When Pt on Ga's site in zinc-blende GaAs (F-43m) (charge -2, spin 1/2, about Cs symmetry, nucleus: Pt with 4 As at 2.41 to 2.42 Å, part of the defect and with the most spin) is calculated with r2SCAN on HSE06 geometries (remark: transition-metal guests' couplings missed their lab check; the orbital term is left out, and may be large; in a test radical the isotropic part was over 25% off the all-electron value), the axial ¹⁹⁵Pt hyperfine coupling b (A∥ = a + 2b) is 212 MHz.